Computed values

When the reaction SiF₃(SbH₂) + H₂O → SiF₃(OH) + SbH₃ in aqueous solution (purely implicit solvation in pure water, undissociated molecules at 1 M) is calculated with ωB97M-V/SMD//B3LYP-D4 (remark: checked against only a few measurements), the Gibbs energy of reaction at 25 °C is -83.3 kJ/mol and the electronic energy of reaction is -66.1 kJ/mol.
When an unsupported (001) nanosheet of 6 cation layers taken from the Pbcn polymorph of TiO₂ (isostructural with α-PbO₂) (Miller indices referred to a 4.5 × 5.5 × 4.9 Å cell, 2×1 surface cell, 5 H₂O adsorbed per 50 Å² cell on each surface) is calculated with r2SCAN+rVV10 (remark: not checked against measurements; some molecules are loosely bound and turn easily; sensitive to the arrangement of H), the magnitude of the difference between its faces' vacuum levels is 0.01 eV and the change in ionisation energy from the bare film (from the bulk band edge, mean of both faces) is -0.74 eV.
When the gas-phase dissociative ionization e⁻ + Mn(CF3)(CO)5 → Mn(CO)5 + CF3⁺ + 2 e⁻ is calculated with ωB97M-V//ωB97X-D3(BJ) (remark: not checked against measurements), the thermochemical threshold energy at 0 K is 11.59 eV.
We ran PBE0-D3(BJ)//ωB97X-D3(BJ) on the gas-phase dissociative electron attachment e⁻ + Cu(nacnac)(N2) → Cu(N2)⁻ + nacnac (nacnac: N,N'-dimethyl-2,4-pentanediiminato) (remark: not checked against measurements) and found that its thermochemical threshold energy at 0 K is 2.91 eV.
When Zn and Ti co-doped wurtzite GaN (16.7% and 16.7% of cation sites, respectively) ((0001) epitaxial film, 0% biaxial strain, alloy modeled by one Ga₃₂Zn₈Ti₈N₄₈ SQS, polarization reversal of 48 formula units along the lowest path found without constraints) is calculated with r2SCAN+rVV10, the volume per cation site (at the transition state) is 23.48 Å³, the c/a ratio (at the transition state) is 1.640 and the theoretical band gap (at the transition state) is 1.33 eV.
We ran r2SCAN meta-GGA on interstitial Cl in zinc-blende InP (space group F-43m) (in the lowest form on its migration path) (remark: this method missed its lab check) and found that its isotropic principal value of the elastic dipole (positive if it expands the crystal) (charge -1, Fermi level at the valence band top) is 10.6 eV.
When the reaction Al(C2H5)2(dmap)* → Al(C2H5)(dmap)* + C2H5* on Al/Cu-terminated η2-CuAl(001) (axes b < c < a) (dmap: 1-dimethylamino-2-propoxide) is calculated with RPBE//rev-vdW-DF2 (remark: the barrier may be too low, as DFT didn't follow the whole path; the barrier may be far too high, as the path may not begin at the reactant's lowest pose), the activation barrier from the adsorbed reactant is 0.39 eV and the energy of the transition state relative to the gas-phase reactant is 0.10 eV.
We ran HSE06 on r2SCAN geometries on an O atom (bonded to 2 Ga and 1 Zn; to 2 Ga and 2 Zn without the defect; 2.77 Å from the defect) at interstitial H (charge -1; as H on metal; nearest metals Ga at 1.6 Å, Zn at 2.2 Å, Zn at 2.6 Å, Ga at 3.1 Å and Ga at 3.2 Å) in amorphous In-Ga-Zn oxide (In:Ga:Zn = 1:2:1) (remark: such values missed their lab check; a learned potential made the glass; usually not the lowest form at this charge; includes a lasting rearrangement of the glass) and found that its quadrupole coupling C_Q of ¹⁷O is -4.60 MHz.
When thermal, non-plasma ALD of nickel films on Ni(111) from Ni(dmap)2 and HCHO in sequence (doses: 10 Pa for 2 s then 100 Pa for 10 s, with 5 s purges, dmap: 1-dimethylamino-2-propoxide) is calculated with a mean-field microkinetic model on RPBE//rev-vdW-DF2 (worse than guessing on published processes) (remark: this model missed its lab check; the model has no sink for the precursor's carbon, so any that stays limits growth; no growth of Ni, with solid C favoured; that may be false, as this functional puts deposition too far uphill), the net Ni growth per cycle (100 °C) is 0.00 atoms/nm².
We ran r2SCAN meta-GGA on P substituting for Cu at the metastable form of the coincidence interface of Al-terminated θ-CuAl₂(001) with N-terminated WC-type TaN(0001) (A = 1.08 nm² per solute, coincidence lattice of 3:15 surface meshes, azimuthal rotation 15°, TaN strained by 0.1% and -3.7%) (remark: not checked against measurements; an idealized interface, with no sites tried inside the TaN; the clean interface may be only metastable; a lower structure may exist; the fracture surfaces are metastable; a lower, rearranged form isn't counted; may depend strongly on the coverage; the conductor would break within itself first) and found that its free-surface segregation energy from a substitutional site in bulk CuAl2 (negative if bound) (solute on the CuAl2 fracture surface) is -1.69 eV.
We ran ωB97M-V/SMD//B3LYP-D4 on aqueous-phase scission of the tungsten–oxygen bond in WO₂(OH)-OWO₂OH (a molecular model for WO₃) by the HF₂⁻ ion (with 4 extra explicit water molecules and 1 M etchant, route where the new group first attaches to the metal) (remark: this method missed its lab check; includes the metal's uptake of water; the metal may hold too few waters; forms with a further bridge, which can be much lower, were left out) and found that its electronic energy of the third intermediate relative to the separated reactants (with the bond whole and a new group other than water on the metal) is -175.5 kJ/mol, its electronic energy of the fourth transition state relative to the separated reactants (W-O breaks) is -149.7 kJ/mol and its electronic energy of the product complex relative to the separated reactants is -164.4 kJ/mol.
We ran transition-state theory on RPBE//r2SCAN+rVV10 on the reaction O-H* + O-AlMeCl* → (O)2AlCl* + CH4 (later ligand exchange; following O-H* + AlMe2Cl → O-AlMeCl* + CH4; the grafted Al is bonded to one O and two OH of the surface) on OH-covered a-Ta₂O₅ with 4.7 OH nm⁻² (1.27 nm² surface cell) (remark: r2SCAN+rVV10 missed its lab check on barriers; one patch of a glass that a learned potential made) and found that its log10 of the rate constant of crossing the barrier in s⁻¹ (100 °C) is 0.3, its log10 of the rate constant of crossing the barrier in s⁻¹ (200 °C) is 2.8, its log10 of the rate constant of crossing the barrier in s⁻¹ (300 °C) is 4.4 and its log10 of the rate constant of crossing the barrier in s⁻¹ (400 °C) is 5.5.
When the etch step (*Si)3Si• + IF5(g) → (*Si)3SiF + IF4(g) (the dangling bond taking F from IF5) on Si(111) with a monolayer of H (one on each outermost Si atom) (1.15 nm² surface cell) is calculated with r2SCAN+rVV10, the length of the new Si-F bond in the product is 1.62 Å.
We ran r2SCAN molecular dynamics on the recoil ejection of SiF2(OH) from the surface of α-cristobalite SiO₂(101) pre-covered with 4.9 F/nm² and then loaded with 3.7 HF/nm² (single trajectory, recoil energy 13.49 eV, whole SiF₂(OH) group kicked along the outward surface normal, 1 Si–O bond to the surface, group's Si atom 1.03 Å below the topmost atom, 1.63 nm² cell, 0 K) and found that its rise of the SiF2(OH) (at 10.3 fs) is 0.560 Å, its rise of the SiF2(OH) (at 20.8 fs) is 1.06 Å, its rise of the SiF2(OH) (at 32.06 fs) is 1.53 Å, its rise of the SiF2(OH) (at 46.43 fs) is 2.02 Å, its rise of the SiF2(OH) (at 65.93 fs) is 2.52 Å and its rise of the SiF2(OH) (at 91.43 fs) is 3.00 Å.
When the point defect Fe_Ga in zincblende gallium arsenide (space group F-43m) (most stable geometry for each charge state) is calculated with r2SCAN meta-GGA, the transition level above valence band (0/-1) is 0.49 eV, the pressure coefficient of the transition level's height above the valence band (0/-1) is -2 meV/GPa and the pressure coefficient of the transition level's depth below the conduction band (0/-1) is 113 meV/GPa. As measured, GaAs (F-43m) has a defect level above the valence band of 0.52 eV (for Fe, deep acceptor, Ga site).
We ran r2SCAN meta-GGA on a nearest-neighbor Sn_Hf–Sr_Hf pair in m-hafnium oxide (charge -2, atom: Sr with 7 O at 2.29 to 2.49 Å, part of the defect) and found that its Bader charge of Sr (ground state) is 1.58 e.